Relaxed structures from a DFT study of an As vacancy near the interface of pseudomorphic Al0.25Ga0.75As on GaAs(001)

They can include metastable forms and reference structures, such as a clean host or a free molecule. Learned potentials proposed many of the starting structures, and made any amorphous part.

A periodic cell (Al12As95Ga84, charge -4, net moment 1 μB), relaxed in r2SCAN:
191
Lattice="11.3359 0 0 0 11.3359 0 0 0 34.0223" pbc="T T T"
As 1.393 1.442 0.704
As 7.064 1.439 0.713
As 4.237 4.281 0.714
As 9.905 4.281 0.712
As 1.396 7.107 0.713
As 7.063 7.108 0.708
As 4.236 9.949 0.713
As 9.904 9.948 0.714
Ga 2.812 0.036 2.135
Ga 8.486 0.032 2.146
Ga 5.651 2.864 2.143
Ga 11.32 2.865 2.14
Ga 2.817 5.699 2.146
Ga 8.484 5.7 2.14
Ga 5.653 8.532 2.141
Ga 11.32 8.533 2.144
As 4.22 1.454 3.55
As 9.901 1.453 3.555
As 1.394 4.284 3.555
As 7.064 4.288 3.553
As 4.23 7.123 3.556
As 9.896 7.119 3.553
As 1.393 9.964 3.55
As 7.06 9.954 3.556
Ga 5.631 0.036 4.981
Ga 11.314 0.041 4.994
Ga 2.807 2.869 4.994
Ga 8.48 2.873 4.986
Ga 5.643 5.703 4.987
Ga 11.311 5.704 4.987
Ga 8.481 8.54 4.987
Ga 2.811 8.552 4.981
As 1.395 1.451 6.408
As 7.039 1.46 6.375
As 4.219 4.295 6.395
As 9.897 4.285 6.397
As 1.386 7.143 6.376
As 7.057 7.125 6.392
As 4.218 9.964 6.405
As 9.887 9.963 6.395
Ga 8.452 0.051 7.81
Ga 5.626 2.865 7.833
Ga 11.312 2.869 7.85
Ga 2.794 5.729 7.811
Ga 8.475 5.707 7.827
Ga 5.638 8.543 7.831
Ga 11.316 8.556 7.834
Ga 2.805 0.04 7.868
As 9.842 1.457 9.208
As 1.387 4.337 9.209
As 7.047 4.29 9.22
As 4.213 7.135 9.235
As 9.889 7.133 9.22
As 7.045 9.966 9.235
As 4.2 1.488 9.269
As 1.355 9.98 9.27
Ga 5.63 0.05 10.681
Ga 11.245 0.104 10.719
Ga 2.737 2.929 10.717
Ga 8.518 2.941 10.681
Ga 5.647 5.71 10.657
Ga 11.234 5.658 10.68
Ga 2.789 8.546 10.681
Ga 8.465 8.528 10.657
Ga 1.456 1.383 12.032
As 7.109 1.433 12.057
As 10.08 4.095 12.131
As 4.257 4.301 12.058
As 1.405 7.064 12.056
As 7.091 7.083 12.06
As 9.872 9.917 12.059
As 4.204 9.97 12.103
Ga 8.588 5.58 13.374
Ga 8.562 0.057 13.542
Ga 5.664 2.833 13.454
Ga 2.774 5.605 13.542
Ga -0.001 8.504 13.454
Ga 5.66 8.508 13.465
Ga 2.755 0.078 13.574
As 10.124 1.529 14.696
As 1.3 4.036 14.69
As 4.292 1.418 14.936
As 7.13 4.226 14.856
As 9.94 7.037 14.856
As 4.253 7.066 14.873
As 1.413 9.875 14.935
As 7.1 9.911 14.873
Ga 11.268 0.025 16.222
Ga 8.606 2.736 16.175
Ga 2.802 2.896 16.222
Ga 0.09 5.554 16.17
Ga 5.694 5.638 16.255
Ga 2.835 8.456 16.305
Ga 8.525 8.468 16.258
Ga 5.707 11.327 16.303
As 1.424 1.398 17.665
As 7.142 1.408 17.695
As 4.27 4.232 17.695
As 9.94 4.224 17.653
As 1.413 7.015 17.692
As 7.097 7.061 17.692
As 4.26 9.904 17.705
As 9.932 9.894 17.696
Ga 0.011 2.81 19.067
Ga 5.693 2.812 19.082
Ga 2.85 5.638 19.101
Ga 8.528 5.63 19.071
Ga 0.009 8.463 19.081
Ga 5.676 8.481 19.098
Ga 2.826 11.331 19.084
Ga 8.52 11.307 19.102
As 4.26 1.399 20.523
As 9.935 1.399 20.531
As 1.421 4.222 20.53
As 7.098 4.233 20.527
As 4.257 7.066 20.537
As 9.922 7.056 20.528
As 1.419 9.895 20.523
As 7.09 9.898 20.538
Ga 2.84 2.812 21.936
Ga 8.511 2.813 21.935
Al 0.006 5.644 21.931
Al 5.677 5.647 21.933
Ga 2.836 8.488 21.937
Ga 8.507 8.477 21.937
Al 0.007 11.314 21.932
Al 5.668 11.319 21.934
As 1.416 1.396 23.369
As 7.081 1.4 23.366
As 4.254 4.239 23.365
As 9.923 4.238 23.368
As 1.412 7.068 23.366
As 7.082 7.066 23.37
As 4.251 9.909 23.369
As 9.921 9.906 23.366
Ga 0.001 2.821 24.78
Ga 5.668 2.823 24.779
Ga 2.834 5.657 24.777
Ga 8.503 5.655 24.781
Ga -0.001 8.49 24.779
Ga 5.667 8.491 24.78
Ga 2.833 11.325 24.784
Ga 8.501 11.324 24.778
As 4.245 1.411 26.213
As 9.912 1.409 26.212
As 1.412 4.244 26.211
As 7.079 4.244 26.212
As 4.244 7.079 26.212
As 9.913 7.078 26.213
As 1.41 9.912 26.213
As 7.078 9.913 26.212
Ga 2.83 2.833 27.629
Ga 8.498 2.832 27.628
Al 5.662 5.666 27.622
Al 11.331 5.665 27.622
Ga 2.829 8.5 27.629
Ga 8.497 8.501 27.628
Al 5.662 11.333 27.623
Al 11.33 11.333 27.623
As 1.402 1.417 29.048
As 7.07 1.417 29.048
As 4.243 4.258 29.049
As 9.911 4.257 29.049
As 1.402 7.085 29.048
As 7.07 7.085 29.048
As 4.243 9.926 29.049
As 9.91 9.925 29.05
Ga 2.827 0.012 30.47
Ga 8.494 0.012 30.469
Ga 5.662 2.845 30.469
Ga 11.329 2.845 30.47
Ga 2.827 5.681 30.469
Ga 8.495 5.68 30.47
Ga 5.661 8.513 30.47
Ga 11.329 8.512 30.47
As 4.239 1.434 31.897
As 9.904 1.434 31.896
As 1.404 4.269 31.896
As 7.073 4.267 31.897
As 4.237 7.102 31.897
As 9.906 7.102 31.897
As 1.404 9.935 31.897
As 7.072 9.936 31.897
Al 5.656 0.021 33.314
Al 11.321 0.019 33.312
Ga 2.823 2.858 33.32
Ga 8.49 2.855 33.323
Al 5.655 5.688 33.313
Al 11.324 5.689 33.314
Ga 2.822 8.523 33.323
Ga 8.491 8.524 33.321

A periodic cell (Al12As95Ga84, charge -3), relaxed in r2SCAN:
191
Lattice="11.3359 0 0 0 11.3359 0 0 0 34.0223" pbc="T T T"
As 1.398 1.399 0.705
As 7.071 1.403 0.707
As 4.241 4.242 0.702
As 9.909 4.245 0.707
As 1.402 7.071 0.707
As 7.068 7.069 0.702
As 4.244 9.909 0.707
As 9.914 9.915 0.703
Ga 5.646 2.816 2.146
Ga 11.318 2.818 2.147
Ga 2.815 5.647 2.146
Ga 8.478 5.651 2.147
Ga 5.65 8.479 2.147
Ga 11.323 8.493 2.146
Ga 2.817 11.319 2.147
Ga 8.492 11.323 2.146
As 4.226 1.401 3.548
As 1.4 4.227 3.548
As 9.902 7.07 3.539
As 7.069 9.902 3.539
As 9.901 1.405 3.555
As 7.055 4.236 3.55
As 4.235 7.055 3.55
As 1.404 9.902 3.555
Ga 0.005 0.005 4.997
Ga 2.812 2.812 5.008
Ga 8.464 2.815 4.993
Ga 5.625 5.626 5.011
Ga 11.308 5.644 4.978
Ga 2.814 8.465 4.993
Ga 8.483 8.484 4.98
Ga 5.643 11.309 4.978
As 1.406 1.407 6.421
As 7.025 1.407 6.382
As 4.215 4.216 6.429
As 9.888 4.234 6.377
As 1.406 7.026 6.382
As 7.06 7.061 6.378
As 4.233 9.888 6.377
As 9.907 9.908 6.365
Ga 8.463 5.638 7.821
Ga 5.637 8.464 7.821
Ga 11.331 8.472 7.778
Ga 8.472 11.332 7.778
Ga 2.906 0.024 7.858
Ga 5.558 2.725 7.905
Ga 0.023 2.907 7.858
Ga 2.724 5.559 7.905
As 9.886 1.414 9.153
As 7.03 4.223 9.218
As 4.222 7.031 9.218
As 9.899 7.08 9.191
As 1.413 9.887 9.153
As 7.08 9.9 9.191
As 4.074 1.491 9.391
As 1.491 4.075 9.391
Ga 5.633 0.032 10.537
Ga 0.051 0.052 10.544
Ga 0.031 5.634 10.537
Ga 8.498 2.83 10.617
Ga 2.829 8.499 10.617
Ga 8.495 8.496 10.623
Ga 5.567 5.567 10.709
As 4.068 4.069 11.917
As 7.065 1.42 12.022
As 9.895 4.314 12.011
As 1.419 7.066 12.022
As 7.061 7.062 12.008
As 4.313 9.896 12.011
As 9.941 9.942 11.981
Ga 1.347 1.348 12.093
Ga 2.943 0.082 13.343
Ga 0.081 2.944 13.343
Ga 8.537 0.036 13.403
Ga 5.633 2.925 13.373
Ga 2.925 5.633 13.373
Ga 8.5 5.702 13.425
Ga 0.035 8.537 13.403
Ga 5.702 8.501 13.425
As 9.972 1.481 14.805
As 7.103 4.265 14.85
As 4.264 7.104 14.85
As 9.944 7.12 14.844
As 7.119 9.945 14.844
As 1.48 9.972 14.805
As 4.323 1.441 14.867
As 1.44 4.323 14.867
Ga 0.032 0.033 16.201
Ga 8.536 2.85 16.236
Ga 2.852 2.852 16.221
Ga 5.687 5.688 16.242
Ga 2.849 8.537 16.236
Ga 8.528 8.529 16.249
Ga 5.716 0.035 16.261
Ga 0.034 5.716 16.261
As 1.436 1.437 17.672
As 7.127 1.442 17.701
As 4.268 4.269 17.679
As 9.945 4.28 17.679
As 1.442 7.128 17.701
As 7.105 7.106 17.683
As 4.279 9.946 17.679
As 9.956 9.956 17.67
Ga 2.855 0.024 19.078
Ga 8.539 0.023 19.091
Ga 0.023 2.856 19.078
Ga 5.688 2.857 19.084
Ga 2.856 5.689 19.084
Ga 8.522 5.687 19.084
Ga 0.022 8.54 19.091
Ga 5.686 8.523 19.084
As 4.269 1.438 20.525
As 9.947 1.441 20.532
As 1.437 4.27 20.525
As 7.104 4.271 20.528
As 4.27 7.105 20.528
As 9.937 7.11 20.523
As 1.44 9.948 20.532
As 7.109 9.938 20.523
Al 0.02 0.021 21.938
Al 5.684 0.015 21.926
Ga 8.518 2.85 21.936
Ga 2.85 2.851 21.936
Al 0.014 5.685 21.926
Al 5.683 5.684 21.932
Ga 2.849 8.519 21.936
Ga 8.516 8.517 21.936
As 1.431 1.431 23.37
As 7.095 1.427 23.363
As 4.268 4.269 23.366
As 9.936 4.271 23.364
As 1.426 7.096 23.363
As 7.095 7.096 23.366
As 4.27 9.937 23.364
As 9.936 9.937 23.364
Ga 2.846 0.01 24.781
Ga 8.511 0.01 24.779
Ga 0.009 2.847 24.781
Ga 5.677 2.843 24.779
Ga 2.842 5.678 24.779
Ga 8.511 5.678 24.78
Ga 0.009 8.512 24.779
Ga 5.677 8.512 24.78
As 4.259 1.427 26.21
As 9.925 1.427 26.208
As 1.426 4.26 26.21
As 7.094 4.258 26.208
As 4.257 7.094 26.208
As 9.926 7.095 26.209
As 1.426 9.926 26.208
As 7.094 9.927 26.209
Al 0.003 0.004 27.62
Al 5.671 0.003 27.622
Ga 2.837 2.838 27.633
Ga 8.504 2.837 27.632
Al 0.002 5.672 27.622
Al 5.67 5.671 27.621
Ga 2.836 8.505 27.632
Ga 8.505 8.506 27.632
As 1.414 1.415 29.046
As 7.082 1.415 29.046
As 4.256 4.257 29.047
As 9.924 4.257 29.045
As 1.414 7.082 29.046
As 7.082 7.083 29.045
As 4.257 9.925 29.045
As 9.925 9.925 29.045
Ga 5.663 2.83 30.474
Ga 11.332 2.832 30.473
Ga 2.829 5.664 30.474
Ga 8.498 5.665 30.474
Ga 5.664 8.499 30.474
Ga 11.332 8.499 30.473
Ga 2.831 11.332 30.473
Ga 8.498 11.333 30.473
As 4.244 1.412 31.89
As 9.912 1.415 31.888
As 1.411 4.245 31.89
As 7.081 4.245 31.888
As 4.244 7.082 31.888
As 9.912 7.082 31.889
As 1.414 9.912 31.888
As 7.081 9.913 31.889
Ga 2.821 2.822 33.327
Ga 8.491 2.825 33.328
Al 5.656 5.657 33.311
Al 11.324 5.66 33.316
Ga 2.824 8.492 33.328
Ga 8.492 8.493 33.328
Al 5.659 11.325 33.316
Al 11.326 11.327 33.309

A periodic cell (Al12As95Ga84, charge -3), relaxed in r2SCAN:
191
Lattice="11.3359 0 0 0 11.3359 0 0 0 34.0223" pbc="T T T"
As 1.412 1.414 0.709
As 7.081 1.414 0.711
As 4.253 4.253 0.706
As 9.922 4.255 0.711
As 1.413 7.082 0.711
As 7.08 7.082 0.709
As 4.253 9.923 0.711
As 9.922 9.925 0.706
Ga 8.504 0.001 2.149
Ga 5.664 2.834 2.148
Ga 2.832 5.663 2.148
Ga 0 8.508 2.148
Ga 0.004 2.838 2.152
Ga 8.501 5.669 2.15
Ga 5.668 8.502 2.15
Ga 2.828 11.333 2.151
As 4.24 1.421 3.55
As 9.93 1.412 3.551
As 1.413 4.259 3.563
As 7.083 4.25 3.553
As 4.251 7.077 3.551
As 9.919 7.092 3.551
As 1.418 9.913 3.563
As 7.084 9.922 3.553
Ga 0.009 0.004 5.005
Ga 5.658 0.003 4.985
Ga 2.824 2.831 5.004
Ga 8.509 2.832 4.984
Ga 0.002 5.694 5.005
Ga 5.662 5.662 4.996
Ga 2.831 8.478 5.003
Ga 8.507 8.509 4.995
As 1.416 1.417 6.413
As 7.083 1.418 6.372
As 4.241 4.256 6.403
As 9.917 4.266 6.382
As 1.416 7.086 6.439
As 7.084 7.085 6.391
As 4.251 9.905 6.382
As 9.927 9.915 6.402
Ga 8.5 0.008 7.82
Ga 5.666 2.827 7.822
Ga 11.322 2.864 7.844
Ga 8.506 5.677 7.834
Ga 5.662 8.494 7.834
Ga 2.846 11.307 7.845
Ga 2.8 5.616 7.893
Ga 0.032 8.556 7.894
As 4.265 1.41 9.202
As 9.901 1.425 9.2
As 7.062 4.275 9.226
As 4.224 7.1 9.243
As 9.943 7.072 9.243
As 7.106 9.896 9.226
As 1.471 4.124 9.32
As 1.361 10.048 9.322
Ga 8.516 2.853 10.616
Ga 0.022 5.596 10.644
Ga 2.811 8.576 10.645
Ga 5.653 11.318 10.617
Ga 5.614 5.647 10.679
Ga 8.554 8.524 10.679
Ga 0.228 0.533 10.893
Ga 2.6 2.304 10.895
As 7.085 1.417 12.029
As 4.166 4.145 11.964
As 1.417 7.085 12.036
As 7.084 7.085 12.037
As 10.004 10.026 11.963
As 10.05 4.09 12.08
As 4.12 10.081 12.081
Ga 2.555 0.642 13.244
Ga 0.282 2.189 13.236
Ga 5.658 2.87 13.422
Ga 2.818 5.586 13.414
Ga 8.579 5.621 13.412
Ga 5.591 8.55 13.413
Ga 0.017 8.585 13.413
Ga 8.512 11.301 13.421
As 1.357 4.114 14.747
As 1.48 10.054 14.749
As 7.105 4.267 14.843
As 4.214 7.073 14.824
As 9.955 7.098 14.823
As 7.067 9.902 14.843
As 9.894 1.384 14.868
As 4.278 1.452 14.872
Ga 5.668 0.001 16.244
Ga 8.504 2.833 16.246
Ga 2.847 2.878 16.233
Ga 0.033 5.618 16.176
Ga 5.665 5.686 16.23
Ga 8.506 8.485 16.233
Ga 2.802 8.552 16.181
Ga 11.324 11.294 16.229
As 1.415 7.083 17.632
As 1.415 1.416 17.654
As 7.085 1.415 17.688
As 4.259 4.274 17.689
As 9.932 4.257 17.666
As 7.083 7.084 17.679
As 4.242 9.918 17.667
As 9.916 9.901 17.688
Ga 2.823 0.006 19.066
Ga 0.011 2.829 19.065
Ga 5.664 2.835 19.082
Ga 2.834 5.694 19.068
Ga 8.508 5.662 19.074
Ga 0 8.476 19.068
Ga 5.662 8.509 19.075
Ga 8.508 11.335 19.084
As 4.243 1.417 20.519
As 9.928 1.42 20.52
As 7.088 4.25 20.522
As 1.421 4.258 20.51
As 4.251 7.094 20.525
As 9.917 7.078 20.525
As 1.414 9.912 20.51
As 7.083 9.92 20.522
Al 5.664 0.003 21.923
Ga 2.83 2.838 21.925
Ga 8.506 2.832 21.928
Al 0.002 5.662 21.924
Al 5.669 5.669 21.923
Ga 2.832 8.509 21.929
Ga 8.501 8.501 21.928
Al 0.004 11.332 21.921
As 1.413 1.414 23.361
As 7.081 1.414 23.36
As 4.254 4.255 23.359
As 9.924 4.252 23.363
As 1.413 7.082 23.359
As 7.081 7.082 23.362
As 4.253 9.926 23.363
As 9.922 9.922 23.359
Ga 2.833 0.003 24.776
Ga 8.502 -0.001 24.773
Ga 0 2.831 24.776
Ga 5.668 2.835 24.773
Ga 2.834 5.669 24.773
Ga 8.502 5.667 24.775
Ga -0.001 8.502 24.774
Ga 5.667 8.503 24.775
As 4.25 1.42 26.207
As 9.917 1.417 26.208
As 1.418 4.25 26.206
As 7.085 4.25 26.206
As 4.249 7.086 26.206
As 9.918 7.086 26.206
As 1.417 9.919 26.206
As 7.086 9.918 26.206
Al -0.001 0 27.62
Al 5.668 0.001 27.619
Ga 2.834 2.835 27.63
Ga 8.501 2.834 27.628
Al 0 5.668 27.618
Al 5.668 5.668 27.619
Ga 2.833 8.502 27.628
Ga 8.502 8.502 27.629
As 1.413 1.413 29.046
As 7.08 1.413 29.046
As 4.255 4.256 29.047
As 9.923 4.255 29.045
As 1.412 7.081 29.046
As 7.08 7.081 29.046
As 4.255 9.923 29.045
As 9.922 9.923 29.047
Ga 2.834 -0.001 30.472
Ga 8.501 0 30.473
Ga -0.001 2.835 30.472
Ga 5.668 2.834 30.473
Ga 2.833 5.668 30.473
Ga 8.502 5.668 30.472
Ga 0 8.502 30.473
Ga 5.667 8.503 30.472
As 4.25 1.417 31.89
As 9.916 1.42 31.89
As 1.417 4.25 31.892
As 7.086 4.25 31.892
As 4.249 7.087 31.891
As 9.917 7.086 31.891
As 1.418 9.918 31.892
As 7.085 9.918 31.892
Al -0.001 0.003 33.313
Al 5.667 0 33.316
Ga 2.833 2.831 33.326
Ga 8.502 2.835 33.329
Al -0.001 5.669 33.316
Al 5.667 5.669 33.314
Ga 2.833 8.502 33.329
Ga 8.502 8.502 33.327

A periodic cell (Al12As95Ga84, charge -3), relaxed in r2SCAN:
191
Lattice="11.3359 0 0 0 11.3359 0 0 0 34.0223" pbc="T T T"
As 1.389 1.438 0.701
As 7.06 1.435 0.71
As 4.233 4.277 0.708
As 9.901 4.276 0.707
As 1.392 7.103 0.71
As 7.06 7.103 0.706
As 4.232 9.945 0.708
As 9.9 9.944 0.708
Ga 2.806 0.028 2.136
Ga 8.479 0.023 2.147
Ga 5.644 2.857 2.145
Ga 11.313 2.857 2.141
Ga 2.811 5.69 2.147
Ga 8.478 5.692 2.14
Ga 5.645 8.525 2.142
Ga 11.313 8.526 2.145
As 4.215 1.446 3.545
As 9.895 1.445 3.55
As 1.387 4.276 3.55
As 7.058 4.281 3.548
As 9.89 7.111 3.548
As 1.387 9.956 3.545
As 4.224 7.115 3.55
As 7.054 9.947 3.55
Ga 5.626 0.029 4.981
Ga 11.309 0.034 4.993
Ga 2.8 2.861 4.993
Ga 8.474 2.864 4.985
Ga 5.638 5.695 4.986
Ga 11.305 5.696 4.987
Ga 2.804 8.543 4.98
Ga 8.474 8.532 4.986
As 1.39 1.444 6.403
As 7.035 1.453 6.371
As 4.214 4.287 6.388
As 9.892 4.277 6.391
As 1.381 7.135 6.371
As 7.052 7.117 6.387
As 4.213 9.957 6.398
As 9.883 9.955 6.388
Ga 8.448 0.043 7.809
Ga 5.622 2.859 7.832
Ga 11.308 2.862 7.849
Ga 2.79 5.721 7.809
Ga 8.47 5.699 7.827
Ga 5.633 8.536 7.83
Ga 11.311 8.548 7.832
Ga 2.802 0.032 7.867
As 9.839 1.451 9.205
As 1.382 4.33 9.205
As 7.043 4.284 9.216
As 4.21 7.128 9.231
As 9.886 7.126 9.216
As 7.042 9.96 9.231
As 4.198 1.481 9.264
As 1.352 9.972 9.264
Ga 5.628 0.046 10.679
Ga 11.244 0.097 10.712
Ga 2.737 2.924 10.713
Ga 8.515 2.938 10.68
Ga 5.646 5.707 10.656
Ga 11.232 5.654 10.68
Ga 2.787 8.541 10.679
Ga 8.463 8.524 10.657
Ga 1.458 1.374 12.024
As 7.108 1.43 12.055
As 10.079 4.09 12.13
As 4.255 4.299 12.057
As 1.403 7.061 12.055
As 7.089 7.08 12.059
As 9.871 9.915 12.056
As 4.203 9.967 12.1
Ga 8.589 5.58 13.373
Ga 8.565 0.06 13.542
Ga 5.665 2.834 13.453
Ga 2.774 5.605 13.542
Ga 0 8.505 13.453
Ga 5.661 8.509 13.464
Ga 2.757 0.077 13.572
As 10.128 1.537 14.694
As 1.3 4.04 14.695
As 4.292 1.42 14.935
As 7.131 4.228 14.857
As 9.941 7.04 14.857
As 4.254 7.069 14.873
As 1.415 9.878 14.935
As 7.102 9.914 14.873
Ga 11.27 0.03 16.22
Ga 8.609 2.74 16.175
Ga 2.804 2.9 16.224
Ga 0.093 5.561 16.172
Ga 5.696 5.642 16.254
Ga 2.838 8.46 16.305
Ga 8.528 8.474 16.258
Ga 5.71 11.331 16.302
As 1.427 1.403 17.667
As 7.144 1.413 17.696
As 4.273 4.238 17.698
As 9.943 4.23 17.656
As 1.416 7.022 17.695
As 7.1 7.066 17.694
As 4.264 9.91 17.706
As 9.936 9.901 17.697
Ga 2.832 0.002 19.085
Ga 0.017 2.818 19.067
Ga 5.699 2.819 19.082
Ga 2.855 5.646 19.101
Ga 8.533 5.637 19.071
Ga 0.015 8.471 19.082
Ga 5.682 8.488 19.098
Ga 8.525 11.315 19.102
As 4.266 1.408 20.528
As 9.94 1.408 20.535
As 1.427 4.23 20.535
As 7.105 4.241 20.532
As 4.263 7.075 20.542
As 9.928 7.066 20.532
As 1.426 9.904 20.527
As 7.096 9.906 20.542
Ga 2.846 2.821 21.936
Ga 8.517 2.822 21.936
Al 0.013 5.653 21.932
Al 5.684 5.657 21.934
Ga 2.842 8.497 21.938
Ga 8.513 8.486 21.938
Al 0.014 11.324 21.933
Al 5.674 11.328 21.934
As 1.422 1.405 23.373
As 7.088 1.409 23.37
As 4.261 4.248 23.37
As 9.93 4.247 23.373
As 1.419 7.076 23.37
As 7.088 7.074 23.375
As 4.259 9.919 23.374
As 9.928 9.915 23.37
Ga 0.006 2.828 24.781
Ga 5.673 2.83 24.781
Ga 2.839 5.664 24.78
Ga 8.508 5.662 24.783
Ga 0.004 8.497 24.781
Ga 5.672 8.498 24.782
Ga 2.838 11.332 24.785
Ga 8.506 11.331 24.78
As 4.25 1.42 26.216
As 9.917 1.417 26.214
As 1.418 4.251 26.214
As 7.085 4.251 26.215
As 4.249 7.087 26.215
As 9.918 7.087 26.215
As 1.416 9.918 26.216
As 7.085 9.919 26.214
Al 5.666 0.003 27.623
Al 11.333 0.002 27.624
Ga 2.832 2.837 27.633
Ga 8.5 2.836 27.632
Al 5.666 5.67 27.623
Al 11.335 5.67 27.623
Ga 2.831 8.504 27.632
Ga 8.499 8.505 27.632
As 1.405 1.421 29.051
As 7.073 1.421 29.051
As 4.248 4.263 29.051
As 9.915 4.262 29.05
As 1.405 7.089 29.051
As 7.073 7.089 29.051
As 4.247 9.931 29.051
As 9.915 9.93 29.051
Ga 2.825 0.009 30.474
Ga 8.492 0.009 30.473
Ga 5.659 2.843 30.473
Ga 11.326 2.843 30.473
Ga 2.825 5.678 30.473
Ga 8.493 5.677 30.473
Ga 5.658 8.511 30.474
Ga 11.326 8.511 30.473
As 4.236 1.433 31.893
As 9.902 1.433 31.892
As 1.403 4.266 31.892
As 7.071 4.264 31.893
As 4.235 7.101 31.893
As 9.904 7.101 31.893
As 1.403 9.932 31.893
As 7.071 9.933 31.893
Al 5.652 0.017 33.314
Al 11.318 0.015 33.311
Ga 8.485 2.85 33.325
Ga 2.818 2.852 33.322
Al 5.651 5.684 33.312
Al 11.32 5.685 33.313
Ga 2.817 8.518 33.325
Ga 8.486 8.519 33.324

A periodic cell (Al12As95Ga84, charge -3), relaxed in r2SCAN:
191
Lattice="11.3359 0 0 0 11.3359 0 0 0 34.0223" pbc="T T T"
As 1.437 1.39 0.7
As 7.102 1.393 0.71
As 4.276 4.233 0.708
As 9.944 4.233 0.708
As 1.434 7.061 0.71
As 7.103 7.06 0.705
As 4.275 9.902 0.707
As 9.943 9.901 0.708
Ga 0.027 2.806 2.136
Ga 5.689 2.811 2.146
Ga 2.856 5.644 2.145
Ga 8.524 5.646 2.141
Ga 0.022 8.48 2.146
Ga 5.691 8.479 2.14
Ga 2.856 11.314 2.141
Ga 8.525 11.313 2.145
As 4.275 1.388 3.55
As 9.955 1.387 3.545
As 1.445 4.215 3.545
As 4.28 7.058 3.548
As 1.444 9.896 3.549
As 7.11 9.891 3.547
As 7.114 4.225 3.55
As 9.946 7.054 3.55
Ga 2.86 2.801 4.993
Ga 8.542 2.805 4.98
Ga 0.028 5.627 4.981
Ga 5.694 5.638 4.986
Ga 2.863 8.475 4.985
Ga 8.531 8.475 4.985
Ga 0.033 11.309 4.993
Ga 5.695 11.306 4.986
As 1.442 1.391 6.403
As 7.134 1.382 6.37
As 4.286 4.215 6.388
As 9.956 4.213 6.399
As 1.452 7.035 6.37
As 7.116 7.053 6.387
As 4.276 9.893 6.39
As 9.954 9.883 6.388
Ga 5.72 2.791 7.809
Ga 2.857 5.622 7.832
Ga 8.535 5.634 7.83
Ga 0.042 8.449 7.809
Ga 5.698 8.471 7.826
Ga 2.861 11.308 7.848
Ga 8.547 11.312 7.832
Ga 0.031 2.802 7.867
As 4.329 1.384 9.205
As 7.127 4.211 9.231
As 4.283 7.044 9.216
As 9.959 7.042 9.231
As 1.45 9.84 9.204
As 7.125 9.886 9.216
As 9.972 1.352 9.265
As 1.481 4.197 9.265
Ga 2.923 2.736 10.716
Ga 8.541 2.788 10.679
Ga 0.045 5.629 10.679
Ga 5.706 5.647 10.656
Ga 2.936 8.516 10.678
Ga 8.522 8.464 10.656
Ga 0.098 11.245 10.715
Ga 5.653 11.234 10.678
Ga 1.376 1.456 12.03
As 7.06 1.405 12.054
As 9.966 4.204 12.101
As 4.298 4.257 12.057
As 1.429 7.109 12.054
As 7.078 7.091 12.058
As 9.913 9.872 12.056
As 4.088 10.081 12.129
Ga 5.578 8.592 13.373
Ga 8.503 0.001 13.452
Ga 5.604 2.776 13.542
Ga 2.833 5.667 13.453
Ga 8.507 5.663 13.464
Ga 0.058 8.566 13.541
Ga 0.075 2.759 13.574
As 4.039 1.302 14.694
As 1.534 10.13 14.693
As 9.876 1.416 14.935
As 1.42 4.294 14.935
As 7.068 4.256 14.873
As 4.226 7.133 14.857
As 9.913 7.104 14.873
As 7.038 9.943 14.857
Ga 5.559 0.095 16.171
Ga 2.899 2.806 16.224
Ga 2.738 8.611 16.174
Ga 0.029 11.272 16.22
Ga 8.459 2.84 16.305
Ga 5.641 5.698 16.254
Ga 11.33 5.712 16.301
Ga 8.472 8.53 16.258
As 1.402 1.429 17.666
As 7.02 1.418 17.695
As 4.237 4.275 17.698
As 9.909 4.266 17.706
As 1.412 7.146 17.695
As 7.065 7.102 17.694
As 4.229 9.945 17.655
As 9.899 9.938 17.697
Ga 2.817 0.018 19.067
Ga 8.47 0.016 19.082
Ga 0.001 2.833 19.084
Ga 5.644 2.857 19.101
Ga 2.818 5.701 19.082
Ga 8.487 5.683 19.098
Ga 5.636 8.534 19.071
Ga 11.314 8.527 19.102
As 4.229 1.429 20.534
As 9.903 1.427 20.527
As 1.407 4.267 20.527
As 7.074 4.264 20.541
As 4.24 7.106 20.532
As 9.905 7.098 20.541
As 1.407 9.941 20.535
As 7.064 9.93 20.532
Al 5.652 0.014 21.932
Al 11.323 0.015 21.933
Ga 2.82 2.847 21.936
Ga 8.495 2.844 21.938
Al 5.655 5.685 21.934
Al 11.327 5.676 21.934
Ga 2.821 8.519 21.936
Ga 8.485 8.515 21.938
As 1.404 1.424 23.373
As 7.075 1.42 23.37
As 4.247 4.262 23.37
As 9.918 4.26 23.374
As 1.408 7.089 23.37
As 7.074 7.09 23.374
As 4.246 9.931 23.373
As 9.914 9.929 23.37
Ga 2.827 0.007 24.781
Ga 8.496 0.005 24.781
Ga 5.663 2.84 24.779
Ga 11.331 2.84 24.785
Ga 2.829 5.674 24.781
Ga 8.497 5.673 24.781
Ga 5.661 8.509 24.782
Ga 11.33 8.507 24.779
As 4.25 1.419 26.214
As 9.918 1.417 26.216
As 1.419 4.251 26.216
As 7.086 4.25 26.214
As 4.25 7.086 26.215
As 9.918 7.086 26.214
As 1.417 9.918 26.214
As 7.086 9.919 26.215
Al 5.669 -0.001 27.622
Ga 2.836 2.833 27.632
Ga 8.503 2.832 27.632
Al 0.002 5.667 27.623
Al 5.67 5.667 27.623
Ga 2.835 8.501 27.631
Ga 8.504 8.5 27.632
Al 0.001 11.334 27.624
As 1.42 1.406 29.051
As 7.088 1.406 29.05
As 4.262 4.248 29.051
As 9.93 4.248 29.051
As 1.42 7.074 29.05
As 7.088 7.074 29.051
As 4.262 9.916 29.05
As 9.93 9.916 29.051
Ga 0.009 2.825 30.474
Ga 5.677 2.825 30.472
Ga 2.842 5.66 30.473
Ga 8.511 5.659 30.473
Ga 0.008 8.493 30.473
Ga 5.676 8.494 30.473
Ga 2.843 11.327 30.473
Ga 8.51 11.327 30.473
As 4.265 1.404 31.892
As 9.931 1.404 31.893
As 1.432 4.237 31.893
As 7.1 4.236 31.893
As 4.263 7.072 31.893
As 9.932 7.072 31.893
As 1.432 9.903 31.892
As 7.1 9.904 31.893
Ga 2.851 2.819 33.322
Ga 8.517 2.818 33.325
Al 0.016 5.653 33.313
Al 5.683 5.652 33.312
Ga 2.849 8.486 33.325
Ga 8.518 8.486 33.324
Al 0.015 11.319 33.311
Al 5.684 11.321 33.313
